Computed values

F occupying the oxygen site in underdense a-InGaZnO$_4$ (ρ = 5.53 g cm⁻³), O site with Ga–O = 1.90 Å, Zn–O = 2.02, 2.12 Å and In–O = 2.11 Å before defect formation
functional: r2SCAN meta-GGA
remark: a learned potential made the glass; not checked against measurements; one site in one model
reaction energy for filling the oxygen vacancy with ½F$_2$ (charge state 0 → +1, Fermi level at the CBM, negative if favorable): -4.62 eV
reaction energy for filling the oxygen vacancy with ½F$_2$ (charge state +2 → +1, Fermi level at the CBM, negative if favorable): -4.16 eV